1. Ti4S4Te3Se, atomically thin sheet: HSE calculated Eg (direct) 0.151 eV
2. Al2PAs (#160): revPBE calculated Eg (direct) 2.160 eV
3. LuInO3 (R-3): PBEsol0 calculated Eg (direct) 5.164 eV
4. rhombohedral moly disulfide, +2.4% [11-20] uniaxial strain, lateral dimensions fixed: GGA-PBE calculated Eg (direct) 1.632 eV